Simulation summary

We ran LDA (VWN) on anatase titanium dioxide (+1.5% biaxial strain in the (001) plane) and found that its calculated band gap is 1.90 eV. Measurements on unstrained TiO2 (anatase, I41/amd) find a band gap of 3.2 eV.

We ran DFT-PBE on SnSi₅C₆ (space group P3m1) (-3% uniaxial strain along [0001]) and found that its calculated band gap is 0.73 eV.

We ran DFT-PBE on Sr₂BiNbO₆ (space group Pmm2) and found that its calculated band gap is 1.54 eV.

When TaNbO₅ (space group Pm) (at 4 GPa) is calculated with GW (G0W0@PBE), the calculated band gap is 3.46 eV.